Calculated properties

PET-OMAD-S (machine-learned potential) gives Cd1 P1 Sb1 Sn1 (space group I2_12_12_1) a bulk elastic modulus of 49 GPa. PET-MAD-S 1.6 (machine-learned potential) predicts that AgGa2PSe2 (space group I-4m2) has a bulk elastic modulus of 60 GPa. HISS predicts that Al1 Ca1 Sr2 (space group P4mm) has a bulk elastic modulus of 19 GPa. PET-MAD-S 1.6 (machine-learned potential) predicts that Cd4Zn2Se2TeS3 (space group P1) has a bulk elastic modulus of 55 GPa. HSE06 gives Ga3 Pd2 (space group P-3m1) a bulk elastic modulus of 122 GPa. GGA-PBEsol predicts that Ti3Te (space group Pm-3n) has a bulk elastic modulus of 129 GPa. GGA-PBEsol gives Hf3NbCN3 (space group P3m1) a bulk elastic modulus of 279 GPa. PET-MAD-S 1.6 (machine-learned potential) gives Ca1 F6 Ge1 (space group R-3) a bulk elastic modulus of 14 GPa. PET-OMat-S (machine-learned potential) predicts that In2AlGaSe6 (space group P1) has a bulk elastic modulus of 21 GPa. MACE-MPA-0 (machine-learned potential) gives Ni2 Rh1 Ta1 (space group I-4m2) a bulk elastic modulus of 229 GPa. HSE06 predicts that Ca3 Ga1 In2 (space group Cmmm) has a bulk elastic modulus of 36 GPa. SevenNet-l3i5+D3(BJ) (machine-learned potential) gives Al1 In1 S3 (space group Cmc2_1) a bulk elastic modulus of 39 GPa. MACE-MPA-0 (machine-learned potential) gives Ba1 O3 Sr2 (space group Immm) a bulk elastic modulus of 78 GPa. GGA-PBEsol gives C6 Pb1 Si5 (space group P-4m2) a bulk elastic modulus of 197 GPa. SevenNet-0 (machine-learned potential) predicts that Al2 As1 Ba2 P3 Sr1 (space group Cm) has a bulk elastic modulus of 36 GPa. GGA-PBEsol gives CuGaSeS (space group Cc) a bulk elastic modulus of 79 GPa. GGA-PBEsol gives Co1 Ru1 Ta6 (space group Pm-3) a bulk elastic modulus of 237 GPa. GGA-PBEsol gives C2 Hf2 Nb1 Ti1 (space group Pm) a bulk elastic modulus of 163 GPa. r²SCAN predicts that LaAgGa2Al (space group I-4m2) has a bulk elastic modulus of 84 GPa. MACE-MPA-0 (machine-learned potential) predicts that Rh5 Ta3 (space group Cmmm) has a bulk elastic modulus of 241 GPa. PET-MAD-S 1.6+D3(BJ) (machine-learned potential) predicts that At2 Cs2 K2 O1 (space group I4/mmm) has a bulk elastic modulus of 10 GPa. SG4 gives Sb1 Sc1 Sr1 (space group I4/mmm) a bulk elastic modulus of 47 GPa. r²SCAN predicts that CaAg2Te2 (space group P-3m1) has a bulk elastic modulus of 47 GPa. PET-OMAD-S (machine-learned potential) gives In2Al5As6Bi (space group R3m) a bulk elastic modulus of 58 GPa.